Computed values

DFT-PBEsol gives tetragonal CoLuSi (space group P4/nmm, tetragonal) a formation energy of -0.8 eV/atom. DFT-r2SCAN gives orthorhombic GaZnCuTi (space group Pmmm, orthorhombic) a formation energy of -0.3 eV/atom. Experiment gives CaN6 (Fddd) a formation enthalpy of 3.5 kcal/mol (298 K). TPSS gives orthorhombic CaN6 (space group Fddd, orthorhombic) (remark: doubtful: it includes the strain energy of another functional's geometry) a formation energy of -0.1 eV/atom. PET-OMat-S (machine-learned potential) gives trigonal Cu2Pd3Mg (space group P-3m1, trigonal) a formation energy of -0.4 eV/atom. WC gives hexagonal AlTaTiC (space group P-6m2, hexagonal) (remark: doubtful: it includes the strain energy of another functional's geometry) a formation energy of -0.7 eV/atom. DFT-PBEsol gives tetragonal Be2GePbP4 (space group I-4, tetragonal) a formation energy of -0.1 eV/atom. DFT-PBEsol predicts that orthorhombic RhW3 (space group Immm, orthorhombic) has a formation energy of 0.1 eV/atom. WC gives rhombohedral AlAu2NaF6 (space group R-3, rhombohedral) a formation energy of -2.0 eV/atom. DFT (LDA) gives tetragonal Ga2AlCo2Ir (space group I4mm, tetragonal) (remark: doubtful: it includes the strain energy of another functional's geometry) a formation energy of -0.5 eV/atom. DFT (LDA) gives orthorhombic Li2Rb3I5 (space group Immm, orthorhombic) (remark: doubtful: it includes the strain energy of another functional's geometry) a formation energy of -1.6 eV/atom. optB88-vdW gives tetragonal Ge3Sn (space group P-4m2, tetragonal) a formation energy of 0.0 eV/atom. r²SCAN+rVV10 predicts that tetragonal InCuMg (space group I4mm, tetragonal) (remark: doubtful: it includes the strain energy of another functional's geometry) has a formation energy of 0.0 eV/atom. SCAN+rVV10 predicts that rhombohedral NbBS (space group R-3m, rhombohedral) has a formation energy of -1.1 eV/atom. DFT-HSE06 gives tetragonal HgNa2SiSe4 (space group I-42m, tetragonal) a formation energy of -0.8 eV/atom. r²SCAN+SOC predicts that tetragonal Rh3Hf2Y (space group P4/mmm, tetragonal) has a formation energy of -0.9 eV/atom. DFT-PBEsol gives Lu3InGaN5 (space group Imm2) a formation energy of -1.1 eV/atom. rev-vdW-DF2 predicts that tetragonal Zn2CdMgTe4 (space group I-4, tetragonal) (remark: doubtful: it includes the strain energy of another functional's geometry) has a formation energy of -0.5 eV/atom. SCAN predicts that rhombohedral Ag3Na3SbAs (space group R3m, rhombohedral) has a formation energy of -0.3 eV/atom. r²SCAN+D3(BJ)-ATM gives tetragonal Sn2SiGeO8 (space group I-4m2, tetragonal) a formation energy of -2.0 eV/atom. DFT (LDA) gives CaY2InN (space group P4/mmm) a formation energy of -1.2 eV/atom. DFT-r2SCAN predicts that YVIr2Al (space group I-4m2) has a formation energy of -0.8 eV/atom. optB86b-vdW predicts that Pt2Ag2Zn (space group I4/mmm) has a formation energy of -0.2 eV/atom. DFT-r2SCAN gives tetragonal HfTi3CN3 (space group P4mm, tetragonal) a formation energy of -1.7 eV/atom. r²SCAN+SOC gives rhombohedral Ga4Pt2Sc (space group R-3m, rhombohedral) a formation energy of -0.8 eV/atom. In experiments on KNO2 (orthorhombic), the formation enthalpy is -369.82 kJ/mol (298.15 K). DFT-r2SCAN predicts that monoclinic KNO2 (space group C2, monoclinic) has a formation energy of -1.0 eV/atom. DFT (LDA) predicts that tetragonal CuSrBr4 (space group I4/mcm, tetragonal) (remark: doubtful: it includes the strain energy of another functional's geometry) has a formation energy of -1.4 eV/atom. vdW-DF3-opt1 gives cubic Pt7Te (space group Fm-3m, cubic) a formation energy of 0.1 eV/atom. DFT-PBEsol predicts that AgInGeTe2S2 (space group C2) has a formation energy of -0.2 eV/atom. PET-MAD-S 1.6 (machine-learned potential) predicts that Mg5PdAl (space group P4/mmm) has a formation energy of -0.2 eV/atom. DFT-r2SCAN gives tetragonal Ir2TiY (space group P4/mmm, tetragonal) a formation energy of -0.9 eV/atom. DFT (LDA) gives Pd6InSb (space group P-6m2) (remark: doubtful: it includes the strain energy of another functional's geometry) a formation energy of -0.4 eV/atom. PBEsol+D3(BJ) gives trigonal InLiSb (space group P-3m1, trigonal) a formation energy of -0.3 eV/atom.